Computed values

According to ωB97M-V/SMD//B3LYP-D4, aqueous Si–O cleavage of Si(OH)F₂-OH by the H₃PO₄/H₃O⁺ pair (3 further explicit waters, etchant at 1 mol/L, its parts already together, associative path) (remark: this method missed its lab check) has a relative Gibbs energy of the post-reaction complex (25 °C, separated reactants as zero) of 31.2 kJ mol⁻¹.

At the rev-vdW-DF2 level, an ordered monolayer of the amine C4H11N (R-NH2 → RNH2*, R = butyl) on (110) face of bare niobium (5.21 molecules per nm², 2 per cell) (remark: this kind of calculation missed its lab check; such changes were mostly too negative) shows a WF shift vs. uncoated substrate of -2.79 eV.

According to LAK on r2SCAN geometries, a Zn atom (bonded to 4 O; to 5 O without the defect; 3.93 Å from the defect) at an O vacancy with one H 4.1 Å away (charge -1; as H on metal; the missing O was bonded to 1 In and 3 Zn; the metals nearest to the vacant site are In at 1.4 Å, Zn at 1.8 Å, Zn at 2.1 Å, Zn at 2.7 Å and Zn at 3.3 Å) in amorphous oxide of In and Zn in the atomic ratio 1:3 (remark: such values missed their lab check; a learned potential made the glass; it may ionize in a larger cell; metals trap two of the electrons, and in HSE06 such forms are almost never as stable as charge +1; the sign means little, as η is near 1) has a C_Q (e²qQ/h) of ⁶⁷Zn of -17.3 MHz.

At the harmonic transition-state theory on RPBE//rev-vdW-DF2 level, dissociation of adsorbed Mo((CH₃)₃CN)(N(CH₃)₂)2 into adsorbed Mo(N(CH₃)₂)2 and adsorbed (CH₃)₃CN on the Si-terminated (110) surface of Mo₅Si₃ (remark: no saddle was found on the path) shows a log10 of the forward rate constant in s⁻¹ at 200 °C of 8.1, a log10 of the forward rate constant in s⁻¹ at 300 °C of 9.1, a log10 of the forward rate constant in s⁻¹ at 400 °C of 9.8 and a common logarithm of the rate constant of the back reaction in s⁻¹ per site, at 300 °C and unit coverages of -1.1.

According to r2SCAN+rVV10 on rescaled PBEsol geometries, the step running along the [011] direction on the (100) facet of Co (Fm3̄m) (unreconstructed, one layer high, from the vicinal (3 -1 1) surface with terraces 3.7 Å wide) (remark: such dipoles came out smaller than the few measured ones) has a step-induced dipole moment μ per edge repeat (μ > 0 lowers the work function) of -0.028 D.

At the r2SCAN with HSE06 band edges level, an indium dopant on a hafnium site in HfO₂ (P4₂/nmc) (remark: the host's gap may be too narrow; the carriers probably lie mostly on the host's atoms; set by a bond between the host's own atoms, which hardly bind the guest; this method missed its lab check) shows a trap level E_t − E_v (1+/1−) of 1.37 eV and a trap depth E_c − E_t (1+/1−) of 5.00 eV.

According to r2SCAN, a scandium dopant on a tantalum site in TaSi₂ (P6₂22) has a Sc Bader charge of 1.37 e, a magnetic moment on the Sc atom of 0 μ_B, a V_rel of 4.1 Å³, a shortest Sc-Si interatomic distance of 2.62 Å and a shortest Sc-Ta interatomic distance of 3.24 Å.

According to r2SCAN with a full core hole, an O atom (neighbours Ga at 1.81 Å (which has 4 O), Zn at 1.96 Å (5 O), In at 2.11 Å (6 O)) in amorphous oxide with a metal composition of In:Ga:Zn = 1:3:6 (defect-free, quenched sample 6, 1 eV broadening, energy scale calibrated to ZnO's measured peak) (remark: not checked against measurements; a learned potential made the glass) has a peak absorption cross section at the oxygen K edge (1st peak out of 2) of 0.99 Mb and a cross section at the 2nd of 2 maxima in the O K-edge NEXAFS of 0.66 Mb.